Computed values

We ran DFT-r2SCAN on CsSc6Se8 (P2/m) and found that its net magnetic moment μ is 0.0 μ_B/atom.
We ran DFT-r2SCAN on EuSi62S (R3m, #160) (remark: the magnetic order is undecided) and found that its net magnetic moment μ is 0.0 μ_B/atom.
When CuSr3Li2As3 (Cmcm, #63) is calculated with r2SCAN+rVV10, the net magnetic moment μ is 0.0 μ_B/atom.
When Pd3MnTc2 (P-62m, #189) is calculated with DFT-r2SCAN, the net magnetic moment μ is 0.0 μ_B/atom.
When Mn16O48AtCl15 (Pm) is calculated with HSE06+D3, the net magnetic moment μ is 0.0 μ_B/atom.
We ran DFT-r2SCAN on La23RuO48 (Pm, #6) (remark: the magnetic order is undecided) and found that its net magnetic moment μ is 0.0 μ_B/atom.
We ran DFT-r2SCAN on AgPd7O12 (P2/m) (remark: the magnetic order is undecided) and found that its net magnetic moment μ is 0.0 μ_B/atom.
When MgBeSiB5 (P21/c) is calculated with DFT-r2SCAN, the net magnetic moment μ is 0.0 μ_B/atom.